Calculated properties

Q: What does transition-state theory on HSE06-D3(BJ)//r2SCAN+rVV10 with a ωB97M-V cluster correction give for the etch step (*O)3SiF + HF(g) + H2O(g) → (*O)2SiF2 + *OH + H2O(g) (HF breaking the Si-O back bond, with H2O as the proton's relay; biaxially strained by -2%) on low-cristobalite SiO$_2$(101) carrying 4.9 single silanol (≡Si–OH) sites per nm² (lateral cell size: 1.57 nm²) (remark: r2SCAN+rVV10 missed its lab check on barriers; the products lie above the transition state)?
A: The common logarithm of the rate coefficient in s⁻¹ for crossing the barrier from the adsorbed state at 25 °C is -11.5, the common logarithm of the rate coefficient in s⁻¹ for crossing the barrier from the adsorbed state at 250 °C is -1.7 and the common logarithm of the rate coefficient in s⁻¹ for crossing the barrier from the adsorbed state at 600 °C is 3.5.

Q: What does r2SCAN give for N on O's site next to Y on Zr's site in HfZrO4 in Pc (polar orthorhombic phase, Hf and Zr in alternate (001) planes, charge +3, at a 3-fold site of O, C1 symmetry)?
A: The average distance between the defect N atom and 2 neighboring O atoms is 1.349 Å and the net integrated spin magnetization is 1 Bohr magnetons.

Task: estimate the DD-PBE0 result for interstitial O in amorphous InGaZnO4 (at a site where it rests at charge 0 as a peroxide ion, with O bonded to Ga at 1.95 Å, Ga at 2.16 Å, and O bonded to Zn at 1.99 Å, Ga at 2.03 Å) (remark: a learned potential made the glass; not checked against measurements, and a related check on crystals missed; a single hole may be bound too weakly; one site in one model; includes a lasting rearrangement of the glass).
Answer: defect correlation energy U_eff -1.66 eV

Q: What does r2SCAN+rVV10 give for the reaction Si-H* + SiH3Me → Si-SiH2Me* + H2 (ligand exchange on a hydrogen-ended surface) on Si(100)-(2×1), with one H on each dimer atom (1.18 nm² cell) (remark: not checked against measurements)?
A: The initial-state adsorption energy ΔE$_{ads}$ (negative if energetically favourable) is -0.22 eV and the energy of reaction ΔE$_r$ (reactants and products both separated) is -0.19 eV.

Task: estimate the r2SCAN ΔSCF on r2SCAN+rVV10 geometries result for a surface Hf atom (bonded to 6 O, and to I of the adsorbate; 3.1 Å below the adsorbate-free surface's top heavy atom) beside intact adsorbed TiI4 on am-HfO$_2$ with a surface OH concentration of 6.7 per nm² (adsorbed at a surface density of 0.84 × 10¹⁴ per cm²) (remark: its lab check passed, but had no case like this; one small patch, and a learned potential made the glass; its calibration, in a metal, may not carry over; less sure for a transition metal in a compound).
Answer: BE(Hf 4f7/2) relative to E$_{vac}$ of the surface prior to adsorption (single-line experimental calibration) 20.88 eV

Task: estimate the r2SCAN on HSE06 geometries result for a defect pair of a N dopant on an O site and the Cu interstitial in corundum (Al$_2$O$_3$) (charge +2, spin 1, about C1 symmetry, nucleus: O with 1 Cu at 1.93 Å and 4 Al at 1.93 to 2.09 Å, 1.93 Å from the atom with the most spin, mean of 2 alike).
Answer: Voronoi spin population of the atom 0.149 electrons

Q: What does r2SCAN give for Ga on the Si site near the interface of Si$_4$O$_5$N$_2$ on Si(001) (1.6 Å into the amorphous Si4O5N2 from interface 2, at a site bonded to 1 N + 3 O, Fermi level at the VBM of Si, against α-Ga and Si) (remark: one site in one model; not checked against measurements)?
A: The formation energy (q = -1) is 3.48 eV.

Q: What does r2SCAN+rVV10 give for Ga-doped monoclinic ZrO$_2$ (P21/c) with Ga on 12.5% of cation sites and charge-compensating vacancies on 3.12% of O sites (ε$_{xx}$ = ε$_{yy}$ = +2% referred to the polar phase's (001) plane, this phase's own lowest-energy orientation, one SQS realization, Zr$_{28}$Ga$_4$O$_{62}$)?
A: The average length of bonds to Ga is 1.977 Å.